{"formula": "monoclinic BaN6Zr4", "sg": "P2/m", "xc": "r²SCAN", "computed least direct gap [eV]": 1.60}
{"formula": "tetragonal LaPd6Sn", "sg": "P4/mmm", "xc": "r²SCAN", "computed band gap [eV]": 0.00}
{"formula": "Gd2Ge2O7", "sg": "P41212", "case": "(001) surface", "xc": "r²SCAN", "ionization potential [eV]": 5.86}
{"formula": "HoCu4Al", "sg": "Cmmm", "xc": "r²SCAN", "remark": "4f levels left out", "computed band gap [eV]": 0.00}
{"formula": "Zr6ON", "sg": "R32", "xc": "r²SCAN", "surface energy of the lowest termination of the easiest face [J/m²]": 1.64, "work function of the lowest termination of the easiest face [eV]": 3.74}
{"formula": "hexagonal In9Se8", "sg": "P-6m2", "xc": "r2SCAN+rVV10", "shear modulus [GPa]": 8, "Young's modulus [GPa]": 20}
{"formula": "Ta4FeSi", "sg": "P4/mcc", "xc": "r²SCAN", "volume [Å³/atom]": 16.0}
{"formula": "tetragonal Cu3O4Tl", "sg": "P4/mmm", "xc": "r2SCAN+U+rVV10", "magnetic moment [μB/atom]": 0.00}